First-principles data

trigonal PtNaRbF$_6$ (space group No. 149) by r²SCAN → energy of formation -2.32 eV per atom
tetragonal CdTi$_2$ (space group No. 139) by PBEsol+DMFT → largest lasting moment of a d shell in the paramagnet 0.121 μB, largest instantaneous moment of a d shell 1.698 μB, mass enhancement of the quasiparticles 1.197
trigonal Zn$_3$PbS$_3$Te (space group No. 156), fixed HgZn$_3$S$_3$Te cell by GW (G₀W₀@HSE06) → calculated band gap 1.46 eV
monoclinic GaHg$_2$CuTe$_4$ (space group No. 8) by MACE-MPA-0 (machine-learned potential) → shear modulus (Hill average) 15.28 GPa, Young's modulus (Hill average) 40.36 GPa, Poisson's ratio (Hill average) 0.321, longitudinal speed of sound in a polycrystal 2.954 km/s, transverse speed of sound in a polycrystal 1.518 km/s, elastic Debye temperature 158.3 K
monoclinic GeSi$_3$O$_8$ (space group No. 12) by HSE → calculated band gap 6.12 eV
cubic PdSi$_2$ (space group No. 225) by GGA-PBEsol → volume 15.9 Å³ per atom
trigonal GaIn$_2$NSb$_2$ (space group No. 156) by r²SCAN → energy of formation 0.11 eV per atom
orthorhombic Pd$_2$Ca (space group No. 74) by GGA-PBEsol → energy of formation -0.47 eV per atom
trigonal CdSn$_2$S$_2$Se (space group No. 156) by N12 → calculated band gap 0.34 eV
tetragonal TaNa$_3$Se$_4$ (space group No. 121), at p = 1.5 GPa by r²SCAN → lowest optical phonon at the zone centre (negative if imaginary) 20.82 cm⁻¹, mean electronic relative permittivity 3.728, long-wavelength refractive index (mean over directions) 1.931, birefringence (extraordinary less ordinary index) -0.015
monoclinic InFrS$_2$ (space group No. 15) by HSE (remark: doubtful: it relaxed to a cell whose proportions differ from the given one's by over 8%) → energy of formation -1.01 eV per atom
Zr2ZnN (space group R-3m) by GGA-PBEsol → elastic Debye temperature 389.6 K